Simulation summary

According to r2SCAN with semicore states, an O atom (bonded to 2 Ga and 1 Zn at 1.83 to 1.96 Å) in amorphous GaZnO_x (Ga/Zn = 2/1) (defect-free, melt-quenched sample 7) (remark: such values missed their lab check; a learned potential made the glass) has a quadrupole coupling C_Q of ¹⁷O of 5.92 MHz.
At the HSE06 on r2SCAN geometries level, an O atom (bonded to 1 In and 2 Ga; 3.59 Å from the defect) at an O vacancy (charge 0; the missing O was bonded to 2 In and 1 Ga; nearest metals In at 1.6 Å, Ga at 1.8 Å, In at 2.7 Å, Ga at 3.0 Å and Ga at 3.3 Å) in amorphous InGaO_x (In/Ga = 1/2) (remark: such values missed their lab check; a learned potential made the glass) shows a quadrupole coupling C_Q of ¹⁷O of -3.51 MHz.
At the DFT (r2SCAN) level, an O atom (bonded to 2 In and 2 Ga; 3.94 Å from the defect) at interstitial H (charge +1; as a hydroxyl; nearest metals In at 2.3 Å, Ga at 2.4 Å, Ga at 2.7 Å, In at 3.0 Å and In at 3.2 Å) in amorphous In-Ga oxide (In:Ga = 2:1) (remark: such values missed their lab check; a learned potential made the glass) shows a quadrupole coupling C_Q of ¹⁷O of 4.54 MHz and a field-gradient asymmetry η of 0.84.
At the DFT (r2SCAN) level, an O atom (bonded to 1 Ga and 2 Zn; to 1 Ga and 3 Zn without the defect; 2.10 Å from the defect) at interstitial H (charge +1; as a hydroxyl; nearest metals Ga at 2.4 Å, Zn at 2.6 Å, Zn at 2.9 Å, Ga at 3.2 Å and Zn at 3.2 Å) in amorphous GaZnO_x (Ga/Zn = 1/1) (remark: such values missed their lab check; a learned potential made the glass; includes a lasting rearrangement of the glass) shows a quadrupole coupling C_Q of ¹⁷O of -3.81 MHz and a field-gradient asymmetry η of 0.64.
At the LAK on r2SCAN geometries level, an O atom (bonded to 3 Ga at 1.82 to 1.92 Å) (the higher in coupling of 2 such) in amorphous GaZnO_x (Ga/Zn = 5/1) (defect-free, melt-quenched sample 4) (remark: such values missed their lab check; a learned potential made the glass) shows a quadrupole coupling C_Q of ¹⁷O of 5.37 MHz.